Computed values

TiN gate on 2.1 nm HfO2 over a 0.5 nm SiO2 interfacial layer (1 N incorporated in the O plane, 4 Hf in the contact plane, 2 of the second-plane sites vacant) by PBEsol interface line-up with HSE06 oxide band edges → effective work function (EWF) 4.00 eV